Compound & Symmetry & Method & E_form [eV atom⁻¹] & measured \\
\hline
Hg2CrO4 & P2/c & r2SCAN+rVV10 & -1.2 & - \\
Bi₂GeTe₄ & R3̄m, no. 166 & DFT-r2SCAN & -0.2 & formation enthalpy = -149.8 kJ/mol (298 K, EMF) \\
1H-CaAlSi & - & DFT-PBE & -0.4 & - \\
MgTi₂Rh & P4/nmm, no. 129 & DFT-r2SCAN & -0.4 & - \\
YPt & Pm3̄m, no. 221 & DFT-PBE & -1.2 & YPt (phase not stated): formation enthalpy = -208 kJ/mol (298 K, high temperature calorimetry) \\
Sr2BiGaO6 & R-3 & DFT-r2SCAN & -2.2 & - \\
NbRuBi & P4mm, no. 99 & r2SCAN+rVV10 & -0.1 & - \\
LiAgO₂ & C2/m, no. 12 & r2SCAN+rVV10 & -0.9 & - \\